amorphous In-Ga oxide (In:Ga = 2:1), O atom (bonded to 3 In and 1 Ga; 3.92 Å from the defect) at interstitial H (charge +1; as a hydroxyl; nearest metals In at 2.6 Å, In at 2.8 Å, In at 2.8 Å, Ga at 3.3 Å and In at 3.6 Å) / LAK on r2SCAN geometries (remark: such values missed their lab check; a learned potential made the glass) / ¹⁷O quadrupole coupling constant (C_Q): -3.58 MHz
amorphous indium gallium zinc oxide with an atomic ratio of In:Ga:Zn = 2:1:1, O atom (bonded to 3 In and 1 Ga; 2.25 Å from the defect) at an O vacancy (charge +2; the missing O was bonded to 1 In and 2 Ga; nearest metals Ga at 1.7 Å, Ga at 2.2 Å, In at 2.3 Å, Zn at 3.1 Å and In at 3.3 Å) / r2SCAN meta-GGA (remark: such values missed their lab check; a learned potential made the glass; includes a lasting rearrangement of the glass; the sign means little, as η is near 1) / ¹⁷O quadrupole coupling constant (C_Q): -2.98 MHz / quadrupole asymmetry parameter η: 0.92
amorphous indium gallium zinc oxide with an atomic ratio of In:Ga:Zn = 2:3:1, O atom (bonded to 3 In; 3.32 Å from the defect) at an O vacancy with one H 2.5 Å away (charge -1; as H on metal; the missing O was bonded to 2 In, 1 Ga and 1 Zn; the metals nearest to the vacant site are In at 1.6 Å, Ga at 1.7 Å, Zn at 2.3 Å, In at 2.6 Å and In at 3.5 Å) / HSE06 on r2SCAN geometries (remark: such values missed their lab check; a learned potential made the glass; metals trap two of the electrons, and in HSE06 such forms are almost never as stable as charge +1) / ¹⁷O quadrupole coupling constant (C_Q): 4.97 MHz
amorphous In-Zn oxide (In:Zn = 5:1), O atom (bonded to 4 In; 3.04 Å from the defect) at an O vacancy with one H 2.8 Å away (charge -1; as H on metal; the missing O was bonded to 2 In and 1 Zn; the metals nearest to the vacant site are In at 1.8 Å, Zn at 1.9 Å, In at 2.5 Å, Zn at 2.7 Å and In at 3.6 Å) / HSE06 on r2SCAN geometries (remark: such values missed their lab check; a learned potential made the glass; it may ionize in a larger cell; metals trap two of the electrons, and in HSE06 such forms are almost never as stable as charge +1) / ¹⁷O quadrupole coupling constant (C_Q): 4.40 MHz
a-InZnO (In:Zn = 2:1), O atom (bonded to 3 In and 1 Zn; 3.21 Å from the defect) at an O vacancy holding one H (charge -1; as H on metal; the missing O was bonded to 2 In and 2 Zn; nearest metals Zn at 2.1 Å, Zn at 2.2 Å, In at 2.5 Å, In at 2.5 Å and In at 3.2 Å) / r2SCAN meta-GGA (remark: such values missed their lab check; a learned potential made the glass; the structure isn't a minimum in HSE06; it may ionize in a larger cell; metals trap two of the electrons, and in HSE06 such forms are almost never as stable as charge +1; includes a lasting rearrangement of the glass) / ¹⁷O quadrupole coupling constant (C_Q): 2.61 MHz / quadrupole asymmetry parameter η: 0.72
amorphous indium gallium zinc oxide with an atomic ratio of In:Ga:Zn = 2:1:3, O atom (bonded to 2 In and 2 Zn; 2.41 Å from the defect) at an O vacancy (charge +2; the missing O was bonded to 2 In and 1 Zn; nearest metals Zn at 2.1 Å, In at 2.4 Å, In at 2.8 Å, Zn at 3.1 Å and Zn at 3.1 Å) / LAK on r2SCAN geometries (remark: such values missed their lab check; a learned potential made the glass; includes a lasting rearrangement of the glass) / ¹⁷O quadrupole coupling constant (C_Q): 1.78 MHz
a-GaZnO (Ga:Zn = 1:5), O atom (bonded to 1 Ga and 3 Zn; 3.31 Å from the defect) at an O vacancy holding one H (charge +1; as H on metal; the missing O was bonded to 1 Ga and 3 Zn; nearest metals Zn at 1.9 Å, Ga at 2.0 Å, Zn at 2.0 Å, Zn at 2.4 Å and Zn at 3.1 Å) / HSE06 on r2SCAN geometries (remark: such values missed their lab check; a learned potential made the glass; the sign means little, as η is near 1) / ¹⁷O quadrupole coupling constant (C_Q): -3.46 MHz
amorphous Ga-Zn oxide (Ga:Zn = 2:1), O atom (bonded to 2 Ga and 1 Zn at 1.80 to 2.13 Å), defect-free, quenched sample 7 / LAK on r2SCAN geometries (remark: such values missed their lab check; a learned potential made the glass) / ¹⁷O quadrupole coupling constant (C_Q): 4.87 MHz
a-InGaO (In:Ga = 1:1), O atom (bonded to 2 In and 1 Ga; 2.51 Å from the defect) at an O vacancy (charge 0; the missing O was bonded to 1 In and 2 Ga; nearest metals Ga at 1.5 Å, Ga at 1.7 Å, In at 2.3 Å, In at 3.5 Å and In at 3.6 Å) / r2SCAN meta-GGA (remark: such values missed their lab check; a learned potential made the glass) / ¹⁷O quadrupole coupling constant (C_Q): 5.59 MHz / quadrupole asymmetry parameter η: 0.21
amorphous In-Ga oxide (In:Ga = 3:1), O atom (bonded to 2 In and 1 Ga; 3.00 Å from the defect) at interstitial H (charge -1; as H on metal; nearest metals In at 1.7 Å, In at 2.1 Å, In at 2.9 Å, Ga at 3.0 Å and In at 3.6 Å) / LAK on r2SCAN geometries (remark: such values missed their lab check; a learned potential made the glass; usually not the lowest form at this charge; includes a lasting rearrangement of the glass) / ¹⁷O quadrupole coupling constant (C_Q): 4.54 MHz
amorphous Ga-Zn oxide (Ga:Zn = 5:1), O atom (bonded to 3 Ga; 1.63 Å from the defect) at an O vacancy holding two H (charge +2; as one H on metal and a hydroxyl; the missing O was bonded to 3 Ga; nearest metals Ga at 1.6 Å, Ga at 2.6 Å, Ga at 3.0 Å, Ga at 3.3 Å and Ga at 3.3 Å) / HSE06 on r2SCAN geometries (remark: such values missed their lab check; a learned potential made the glass) / ¹⁷O quadrupole coupling constant (C_Q): 3.24 MHz
amorphous indium gallium zinc oxide with an atomic ratio of In:Ga:Zn = 1:4:1, O atom (bonded to 2 Ga and 1 Zn; 3.01 Å from the defect) at interstitial H (charge -1; as a hydroxyl; nearest metals Ga at 2.4 Å, Zn at 2.5 Å, Ga at 2.8 Å, In at 2.8 Å and Zn at 3.0 Å) / HSE06 on r2SCAN geometries (remark: such values missed their lab check; a learned potential made the glass; metals trap two of the electrons, and in HSE06 such forms are almost never as stable as charge +1) / ¹⁷O quadrupole coupling constant (C_Q): 4.86 MHz
a-GaZnO (Ga:Zn = 1:2), O atom (bonded to 2 Ga and 1 Zn; to 2 Ga and 2 Zn without the defect; 2.97 Å from the defect) at interstitial H (charge -1; as a hydroxyl; nearest metals Zn at 2.5 Å, Zn at 2.6 Å, Ga at 2.7 Å, Zn at 2.7 Å and Ga at 2.7 Å) / LAK on r2SCAN geometries (remark: such values missed their lab check; a learned potential made the glass; metals trap two of the electrons, and in HSE06 such forms are almost never as stable as charge +1; includes a lasting rearrangement of the glass) / ¹⁷O quadrupole coupling constant (C_Q): 3.79 MHz
amorphous indium gallium zinc oxide with an atomic ratio of In:Ga:Zn = 10:1:1, O atom (bonded to 2 In and 1 Zn at 1.91 to 2.14 Å), defect-free, quenched sample 6 / LAK on r2SCAN geometries (remark: such values missed their lab check; a learned potential made the glass) / ¹⁷O quadrupole coupling constant (C_Q): -2.66 MHz
low-density non-crystalline InGaZnO4 (mass density 5.24 g/cm³), O atom (bonded to 1 In, 1 Ga and 1 Zn; 3.73 Å from the defect) at interstitial H (charge +1; as a hydroxyl; nearest metals Zn at 2.5 Å, Zn at 2.6 Å, Ga at 3.3 Å, Zn at 3.4 Å and In at 3.4 Å) / r2SCAN meta-GGA (remark: such values missed their lab check; a learned potential made the glass; includes a lasting rearrangement of the glass) / ¹⁷O quadrupole coupling constant (C_Q): 5.33 MHz / quadrupole asymmetry parameter η: 0.63
amorphous In-Ga oxide (In:Ga = 1:5), O atom (bonded to 1 In and 2 Ga; 2.80 Å from the defect) at an O vacancy with two H 4.0 and 5.8 Å away (charge +2; as one H on metal and a hydroxyl; the missing O was bonded to 3 Ga; the metals nearest to the vacant site are Ga at 2.1 Å, Ga at 2.2 Å, Ga at 2.6 Å, Ga at 2.8 Å and Ga at 3.0 Å) / r2SCAN meta-GGA (remark: such values missed their lab check; a learned potential made the glass; includes a lasting rearrangement of the glass) / ¹⁷O quadrupole coupling constant (C_Q): 6.01 MHz / quadrupole asymmetry parameter η: 0.34
a-InZnO (In:Zn = 1:1), O atom (bonded to 2 In and 2 Zn; 3.23 Å from the defect) at an O vacancy with one H 4.2 Å away (charge +1; as H on metal; the missing O was bonded to 3 In and 1 Zn; the metals nearest to the vacant site are In at 2.0 Å, In at 2.3 Å, In at 2.5 Å, Zn at 2.6 Å and Zn at 2.6 Å) / r2SCAN meta-GGA (remark: such values missed their lab check; a learned potential made the glass) / ¹⁷O quadrupole coupling constant (C_Q): -2.14 MHz / quadrupole asymmetry parameter η: 0.88
amorphous form of Ga2O3, O atom (bonded to 3 Ga; 2.70 Å from the defect) at an O vacancy holding one H (charge +1; as H on metal; the missing O was bonded to 3 Ga; nearest metals Ga at 1.9 Å, Ga at 2.0 Å, Ga at 2.4 Å, Ga at 2.8 Å and Ga at 3.6 Å) / r2SCAN meta-GGA (remark: such values missed their lab check; a learned potential made the glass) / ¹⁷O quadrupole coupling constant (C_Q): 5.98 MHz / quadrupole asymmetry parameter η: 0.26
a-InGaO (In:Ga = 1:2), O atom (bonded to 2 In and 2 Ga; 2.58 Å from the defect) at an O vacancy (charge +2; the missing O was bonded to 1 In and 2 Ga; nearest metals Ga at 2.1 Å, Ga at 2.2 Å, In at 2.9 Å, In at 3.3 Å and Ga at 3.4 Å) / r2SCAN meta-GGA (remark: such values missed their lab check; a learned potential made the glass) / ¹⁷O quadrupole coupling constant (C_Q): 3.96 MHz / quadrupole asymmetry parameter η: 0.81
amorphous indium gallium zinc oxide with an atomic ratio of In:Ga:Zn = 3:2:1, O atom (bonded to 1 In and 2 Ga; to 3 In and 1 Ga without the defect; 2.72 Å from the defect) at an O vacancy holding one H (charge -1; as H on metal; the missing O was bonded to 2 In and 2 Ga; nearest metals Ga at 1.6 Å, Ga at 1.7 Å, In at 2.5 Å, In at 2.9 Å and In at 3.5 Å) / HSE06 on r2SCAN geometries (remark: such values missed their lab check; a learned potential made the glass; metals trap two of the electrons, and in HSE06 such forms are almost never as stable as charge +1; includes a lasting rearrangement of the glass) / ¹⁷O quadrupole coupling constant (C_Q): 4.40 MHz
amorphous indium gallium zinc oxide with an atomic ratio of In:Ga:Zn = 5:1:6, O atom (bonded to 2 In, 1 Ga and 1 Zn; 2.31 Å from the defect) at interstitial H (charge -1; as a hydroxyl; nearest metals Zn at 2.4 Å, Zn at 2.4 Å, In at 2.6 Å, In at 2.7 Å and Ga at 3.1 Å) / r2SCAN meta-GGA (remark: such values missed their lab check; a learned potential made the glass; it may ionize in a larger cell; metals trap two of the electrons, and in HSE06 such forms are almost never as stable as charge +1) / ¹⁷O quadrupole coupling constant (C_Q): -2.43 MHz / quadrupole asymmetry parameter η: 0.79
a-InZnO (In:Zn = 1:2), O atom (neighbours Zn at 1.97 Å (which has 4 O), Zn at 1.97 Å (5 O), In at 2.16 Å (5 O), In at 2.21 Å (5 O); 3.61 Å from the defect) at an O vacancy (charge +2; the missing O was bonded to 2 In and 2 Zn; nearest metals Zn at 2.1 Å, Zn at 2.3 Å, In at 2.4 Å, In at 2.4 Å and Zn at 2.8 Å) / HSE06 on r2SCAN geometries (remark: such values missed their lab check; a learned potential made the glass; includes a lasting rearrangement of the glass) / ¹⁷O quadrupole coupling constant (C_Q): 1.94 MHz / quadrupole asymmetry parameter η: 0.63
amorphous indium gallium zinc oxide with an atomic ratio of In:Ga:Zn = 3:1:1, O atom (bonded to 1 In and 2 Ga at 1.86 to 2.15 Å), defect-free, quenched sample 8 / LAK on r2SCAN geometries (remark: such values missed their lab check; a learned potential made the glass) / ¹⁷O quadrupole coupling constant (C_Q): 4.75 MHz
a-GaZnO (Ga:Zn = 1:1), O atom (bonded to 1 Ga and 3 Zn; 3.03 Å from the defect) at an O vacancy (charge 0; the missing O was bonded to 2 Ga and 2 Zn; nearest metals Ga at 1.2 Å, Ga at 1.6 Å, Zn at 2.4 Å, Zn at 2.4 Å and Zn at 3.4 Å) / LAK on r2SCAN geometries (remark: such values missed their lab check; a learned potential made the glass) / ¹⁷O quadrupole coupling constant (C_Q): -2.43 MHz